ωB97M-V//r²SCAN+rVV10 run on bare GaAs (110) slab subjected to +3.0% in-plane strain, reaction PH3(g) → PH2* + H* (dissociative adsorption; PH2 goes to the Ga atom and H to the As atom) at two bonded surface atoms (bare Ga and bare As), 1.44 nm² cell (remark: r2SCAN+rVV10 missed its lab check on barriers) finished: energy barrier measured from the adsorbed state = 1.58 eV, apparent activation energy (TS relative to the separated reactants) = 0.80 eV, activation energy for the back reaction = 1.44 eV
PBEsol on HSE06 geometries run on diamond-cubic germanium, Y_Ge, at the measured lattice, charge 0, spin 1/2, about C3v symmetry, nucleus: Y with 10 Ge at 2.69 to 3.58 Å, part of the defect, 3.58 Å from the atom with the most spin (remark: this charge is never the stable one; probably depends on the cell's size; sensitive to the k-mesh) finished: spin-up minus spin-down electron count in the atom's Voronoi cell = 0.015 electrons
r²SCAN+rVV10 run on isolated slab with 12 metal-atom layers built from bulk ferroelectric Pca21 Hf0.5Zr0.5O2 in the (101) orientation, polar axis c, Hf and Zr in alternate planes, 1×2 cell, with 1 × (O²⁻ added on the positive face and O²⁻ taken off on the negative face) per 74 Å² cell (remark: not checked against measurements) finished: vacuum level difference between the polar faces (positive minus negative) = 0.65 eV
PBEsol ΔSCF on r²SCAN+rVV10 geometries run on bare (110)-oriented molybdenum surface, C atom (bonded to 2 H, N and C; one of 4 alike) of intact adsorbed Hf(NEtMe)4, coverage 0.65 per nm² (remark: not checked against measurements) finished: core-level C 1s binding-energy shift (relative to C bonded to 2 H, N and C in gaseous Hf(NEtMe)4, after adding the adsorbate-free surface's work function) = -0.54 eV